## NbMoGe2 [Imm2]
GGA-PBEsol results
E_f: -0.16 eV per atom

## VMn2Al [Fm-3m]
SevenNet-0 (machine-learned potential) results
remark: without LO-TO splitting
top zone-centre optical mode: 323 cm⁻¹

## TiCu3 [I4/mmm, no. 139], lattice fixed to that of TiAl3
PBEsol+SOC results
density of states N(E) averaged over approximately EF ± 0.2 eV: 0.995 states/eV per atom
largest local magnetic moment (spin contribution): 0.405 μ_B
maximum magnitude of the site-projected orbital moment: 0.006 μ_B

## KBrF2 [C2/m, no. 12]
PET-MAD-S 1.6 (machine-learned potential) results
maximum phonon frequency at Γ (simulation cell): 476.2 cm⁻¹

## zincblende CdS, under +6.75% shear between [001] and [110]
SCAN0 results
calculated lowest direct band-gap energy E_dir: 2.822 eV
expt.: unstrained CdS (sphalerite, F-43m): band gap 2.42 eV (298 K)

## MgHf2Sn [P4/mmm, no. 123]
GGA-PBEsol results
lowest optical phonon frequency at Γ (imaginary shown as negative): 122.7 cm⁻¹
phonon resistivity ρph perpendicular to c at room temperature: 20.23 μΩ cm
phonon-limited resistivity along the c axis at room temperature: 46.15 μΩ cm
electron-phonon coupling strength λ: 0.528
electron mean free path λ (300 K): 5.069 nm

## In4Al2PAs5 [P3m1, no. 156]
GGA-PBEsol results
bulk modulus B: 62 GPa

## TaV2Mo5 [I4/mmm]
PET-OMAD-S (machine-learned potential) results
atomic volume: 14.9 Å^3/atom

## ScAgCuSn [F-43m, no. 216]
r²SCAN results
remark: without LO-TO splitting
top zone-centre optical mode: 202 cm⁻¹

## Cu8Co [I4/mmm, no. 139], lattice fixed to that of Cu8Al
r²SCAN results
lowest optical phonon frequency at Γ (imaginary shown as negative): 137.3 cm⁻¹

## ordered In0.8Al0.2P [R3m, no. 160]
GGA-PBEsol results
remark: doubtful
static k value: 13.3

## SrSnF6 [P312], +3.6% shear strain between [11-20] and [1-100]
HSE06+BSE results
exciton binding energy (lowest direct state): 2.879 eV
optical gap (lowest bright exciton): 5.564 eV
refractive index n at 589 nm with electron-hole interaction: 1.483

## Sc2InYN4 [R-3m, no. 166]
PET-OMat-S+D3(BJ) (machine-learned potential) results
atomic volume: 12.4 Å^3/atom

## Rb2CrBr4 [I4/mmm, no. 139], lattice fixed to that of Rb2CrCl4
PBEsol+DMFT results
highest long-lived on-site d-electron moment in the paramagnetic (PM) phase: 3.936 μ_B
maximum instantaneous local moment of a d shell: 4.038 μ_B

## ordered ZrTe0.25Se0.75 [I4mm, no. 107]
rVV10 results
density of states N(E) averaged over approximately EF ± 0.4 eV: 0.621 states/eV per atom
maximum phonon frequency at Γ (simulation cell): 216.8 cm⁻¹
ΔH_mix relative to ZrTe (P4/nmm) and ZrSe (P4/nmm): 11.64 meV per atom

## ZnSnP2 [P-4m2]
r²SCAN results
calculated bandgap: 0.87 eV
expt.: ZnSnP2 (chalcopyrite, I-42d): band gap 1.45 eV